Task: estimate the SevenNet-0 (machine-learned potential) result for Zr2YN3 (I4/mmm) (+1% biaxial strain in the (001) plane, other dimensions held).
Answer: lowest zone-centre optic mode frequency (negative when imaginary) 124.6 cm-1